a-InGaZnO$_{4}$ at a low density of 4.75 g/cm³, nearest metal to an H on metal at an O vacancy holding one H (charge -1; with two electrons trapped on metals) by HSE06 on r2SCAN geometries (remark: such values missed their lab check; a learned potential made the glass; most sites may ionize in a larger cell; some sites include a lasting rearrangement of the glass; most sites are probably less stable than at charge +1) -> mean absolute ⁷¹Ga quadrupolar coupling constant C_Q over 17 sites where that atom is Ga 17.4 MHz, smallest absolute ⁷¹Ga NQCC (C_Q) across 17 sites where that atom is Ga 8.1 MHz, maximum absolute ⁷¹Ga quadrupolar coupling constant C_Q among 17 sites where that atom is Ga 31.3 MHz, standard deviation (1σ) of the magnitude of the ⁷¹Ga quadrupolar coupling constant C_Q over 17 sites where that atom is Ga 7.2 MHz